ZrF₄(s) in C2/c, etch reaction ZrF4(s) + 3 H2O(g) → ZrF(OH)3(g) + 3 HF(g) by rev-vdW-DF2//r2SCAN+rVV10 (remark: only r2SCAN+rVV10 has a lab check's verdict) => overall reaction energy per atom removed 3.54 eV
bulk AlF3 in R-3c, etch reaction AlF3(s) + 2 H2O(g) → AlF(OH)2(g) + 2 HF(g) by rev-vdW-DF2//r2SCAN+rVV10 (remark: only r2SCAN+rVV10 has a lab check's verdict) => overall reaction energy per atom removed 3.74 eV